Simulation summary

| formula | space group | system | theory | remark | result | observed |
|---|---|---|---|---|---|---|
| the reaction Ni(CO)4* → Ni(CO)3* + CO* on Ni-terminated δ-Ni2Si(100) (axes b < a < c) | - | - | RPBE//rev-vdW-DF2 | it probably has a faster way to split; no saddle, as the path falls straight to the products | ΔE_max of the proposed path vs. adsorbed reactant 0.41 eV; apparent barrier along the proposed path, referenced to the gas-phase reactant -0.58 eV | - |
| the gas-phase ligand exchange WO(CH3)3Cl + Al(CH3)3 → WO(CH3)4 + Al(CH3)2Cl | - | - | ωB97X-D3(BJ) | - | first reactant's reacting W–Cl bond length 2.30 Å; BO_Mayer(W–Cl) of the reacting bond in reactant 1 1.06; Hirshfeld charge of W in the first reactant 0.70 e; separation between the Al and C atoms of the second reactant's reacting bond 1.96 Å; Mayer's bond order for the reacting aluminum-carbon bond in the second-listed reactant 1.05; Hirshfeld charge at the Al center of the second reactant 0.59 e | - |
| interstitial H near the interface of amorphous HfO2 on amorphous SiO2 | - | 3.4 Å into the amorphous SiO2 from interface 1, bonded to 1 O at charge +1, bonded to 1 Si at charge -1, Fermi level at the VBM of amorphous HfO2, against H2 molecules | r²SCAN | one site in one model; not checked against measurements | formation energy of the +1 charge state -1.62 eV; formation energy of the 0 charge state 2.66 eV; formation energy of the -1 charge state 4.02 eV | - |
| HCOOH(ads) → HCO(ads) + OH(ads) on Cp-precovered Ru(10-15) (1.8 (Cp) per nm²) | - | A = 1.69 nm² | r2SCAN+rVV10//rev-vdW-DF2 | the same calculation in rev-vdW-DF2 missed its lab check on clean surfaces' barriers; the clean surface's cell may differ in width | coverage-induced shift of the transition-state energy from its clean-surface value, both relative to the gas phase 0.13 eV | - |
| vanadium in place of an tantalum atom in amorphous Cu50Ta50 | - | averaged over sites | PBEsol on r2SCAN geometries | not checked against measurements; a learned potential made the glass; only 2 sites gave a value; sites were chosen for an easy hop of the host's atom | impurity–vacancy binding energy with a neighboring V_Ta (positive values mean attraction) -0.38 eV; vacancy exchange barrier with a neighboring Ta vacancy 0.42 eV | - |
| reaction Ni(acac)2* → Ni(acac)* + acac* on Al/Ni-terminated NiAl(110) precovered with 7.3 CH3 per nm² | - | 1.64 nm² cell, acac: acetylacetonate | harmonic transition-state theory on RPBE//rev-vdW-DF2 | the layer rearranges into a higher form than its reference, and a lower one may exist; getting through the layer probably has a higher barrier; DFT didn't follow the whole path; may be too fast, as any rise to the separated fragments isn't counted; the reactant is unbound in this method, so this means little | log10(k1/s⁻¹), forward step, T = 200 °C -5.5; log10(k1/s⁻¹), forward step, T = 300 °C -2.3; log10(k1/s⁻¹), forward step, T = 400 °C -0.1 | - |
| Nb_Se point defect in suspended monolayer 2H-MoSe2 | - | - | rev-vdW-DF2 | such values missed their lab check | donor level (0/+) above Ev 0.73 eV; donor level (0/+) below Ec 0.76 eV; ε(+1/0) vs. vacuum -4.80 eV | - |
| germanium dangling bond with three germanium neighbors after oxygen addition, close to the interface of GeO2 with Ge(001) | - | z = 1.4 Å into Ge, with z = 0 at interface 2 | HSE | one site in one model; the passivant also bonds to other atoms | total spin magnetization in charge state -1 0.00 μB; d(O–Ge), shortest bond of the O atom, q = -1 1.746 Å; IAO partial charge on O (charge state -1) -0.80 e | - |
| GaN | - | calcium-iron pair (Ca_Ga–Fe_Ga), global-minimum configuration found for each charge state | DD-r2SCAN | not checked against measurements | P_min (q = +1, EF at VBM), lowest principal value of the elastic dipole tensor Pij (P > 0 for expansion) 9.4 eV; middle of the three eigenvalues of the elastic dipole P, charge state q = +1, Fermi level pinned at the VBM, P > 0 for expansion 17.6 eV; largest principal elastic dipole component, q = +1, Fermi level referenced to and set at the VBM (positive sign for lattice dilation) 18.4 eV | - |
| near-interfacial O_i defect in an a-HfO2/a-Al2O3 stack | - | 0.9 Å into the amorphous HfO2 from interface 1, bonded to 1 Hf + 1 O at charge +2, bonded to 2 Al + 1 Hf at charge -2, Fermi level at the VBM of amorphous HfO2, against O2 molecules | HSE | one site in one model; includes a wider rearrangement of the stack; not converged with the cell's size; not checked against measurements | formation energy of the +1 charge state -0.61 eV; formation energy of the 0 charge state 1.03 eV | - |
| β-Ga2O3 | - | oxygen-site phosphorus (P_O), O site with Ga coordination number 3 and average bond distance 1.91 Å, supercell moment 0 μB for charge +1, 1 μB for charge 0, metastable atomic arrangement for charge +1 | HISS | a lower electronic state was found; one charge is never the lowest (negative U); such values missed their lab check | E_opt (vertical), electron photoionization to the conduction band from charge 0 4.18 eV | - |
| Co | P63/mmc | (40-43) surface, unreconstructed, terrace ending in a close pair of planes, vicinal to (10-11), second lowest-energy edge termination in PBEsol, whose least coordinated atom is Co with 6 neighbours | r2SCAN+rVV10 on rescaled PBEsol geometries | not checked against measurements | vacuum work function 4.66 eV | Co (hcp, P63/mmc): work function 5 eV |
| CO(ads) on HfN(100) with Hf/N termination | - | - | rev-vdW-DF2 | - | smallest bond length between C of the adsorbate and Hf of the surface 2.24 Å; d_C–O of the adsorbed species 1.16 Å | - |
| intermediate in the aqueous oxidation of the Si-As bond of SiH2(OH)-AsH2 (a cluster model of arsenic-doped silicon) by H2O2 with NH3 | - | 3 further explicit waters, etchant at 1 mol/L, its parts already together, multistep oxidation; at this point: adduct | ωB97M-V/SMD//B3LYP-D4 | - | Si(central)–As(leaving) Wiberg index 0.69; IAO charge on the central Si atom 1.10 e; IAO partial charge of the leaving arsenic atom -0.33 e | - |
| a-InGaZnO (In:Ga:Zn = 1:4:1) | - | Zn atom (neighbours O at 1.94, 1.96, 2.01, 2.14 and 2.23 Å; nearest metal Ga at 2.75 Å), pristine, quenched model 6 | r²SCAN | not checked against measurements; a learned potential made the glass | initial-state contribution to the Zn 1s binding energy shift from the average over Zn atoms in the defect-free film -0.11 eV | - |
| V_O near the HfO2/GaAs(001) interface (Ga-terminated GaAs) | - | 4.4 Å into the amorphous HfO2 from interface 2, the lower cation-terminated (001) face of GaAs against HfO2, at a site bonded to 3 Hf | HSE | one site in one model | total spin magnetization in charge state +2 0.00 μB; minimum hafnium–hafnium separation across the vacancy in the +2 charge state 3.52 Å | - |
| the reaction H2* → 2 H* on Rh(211) precovered with 2.2 (EtCp) per nm² | - | 1.78 nm² cell | optB88-vdW//rev-vdW-DF2 | the same calculation in rev-vdW-DF2 missed its lab check on clean surfaces' barriers; it may split as it lands; the layer rearranges into a higher form than its reference, and a lower one may exist; the search may have missed a lower arrangement of the layer | activation barrier relative to the adsorbed reactant 0.11 eV | - |
| Si2W | I4/mmm | bound P–vacancy pair, with the vacancy on the Si site,, P with 5 W and 9 Si neighbors | r²SCAN | - | shortest P-W interatomic distance 2.56 Å; shortest P-Si interatomic distance 2.59 Å; distance from P to the nearest ideal Si lattice site (vacant) 0.03 Å | - |
| otherwise clean InN(10-10) surface | - | reaction GaCl2* → GaCl* + Cl* (decomposition of an adsorbed fragment; the group's Cl moves to a surface In atom that is three or more bonds from its site, and its Ga atom bonds to a surface N atom that is two bonds from its site) at two bonded surface atoms (In-H and N-GaCl2), surface supercell of 1.61 nm² | HSE06-D3(BJ)//r2SCAN+rVV10 | not checked against measurements; the initial surface has a lower form; the surface rearranged as it relaxed | net energy change on reaction, ΔE -0.56 eV | - |
| ZrO2 | P21/c | cleavage on the (010) plane, baddeleyite structure, axes a < b < c, β = 99°, cut between atomic planes 0.08 Å apart, with O outermost on both sides | r²SCAN | on a k-mesh that may miss the band edges | calculated band gap at a rigid opening of 0.15 Å 4.04 eV; calculated band gap at a rigid opening of 0.3 Å 3.83 eV; calculated band gap at a rigid opening of 0.45 Å 3.56 eV; calculated band gap at a rigid opening of 0.56 Å 3.37 eV; calculated band gap at a rigid opening of 0.6 Å 3.31 eV; calculated band gap at a rigid opening of 0.8 Å 3.04 eV | - |
| diffusion of the pair of substitutional Mg and a vacancy on Si sites along the (131) twin boundary in C54 TiSi2 | - | with a the shortest axis and c the longest | RPBE | not checked against measurements | energy of the defect at the boundary minus that of the same defect in bulk TiSi2 -1.62 eV | - |
| gaseous RuI2(CO)3 | - | name: tricarbonyldiiodoruthenium | binary-encounter-Bethe (BEB) theory on G0W0 levels//ωB97X-D3(BJ) | not checked against measurements | k_ion (Maxwellian electrons, kBT = 2 eV) 1.3e-15 m³/s; k_ion (Maxwellian electrons, kBT = 3 eV) 8.7e-15 m³/s; k_ion (Maxwellian electrons, kBT = 5 eV) 4.6e-14 m³/s; k_ion (Maxwellian electrons, kBT = 10 eV) 2e-13 m³/s | - |
| AlSb | F-43m | interstitial copper at the 30° Shockley partial with an antimony core, Burgers vector 1/6⟨112⟩, line along ⟨110⟩, glide plane (111), core structure: glide set, with its core atoms paired along the line, one defect per 17.5 Å of line | dielectric-dependent r2SCAN hybrid on r2SCAN geometries | the same calculation in r2SCAN missed its lab check in Si; the clean core has a lower form, which was corrected for; includes the potential of a charged line, which depends on the cell | defect–dislocation binding energy at midgap EF, q = -1 at the core and q = +1 in the bulk, positive for attraction 1.32 eV | - |
| α-quartz SiO2(10-10) with 7.6 vicinal silanols per nm², after adsorbing 0.8 HF per nm² | - | reaction HF(g) → HF(surface, split or whole), cell area 1.31 nm² | r2SCAN+rVV10 | not checked against measurements | mean energy of reaction for building up this coverage from zero -0.85 eV | - |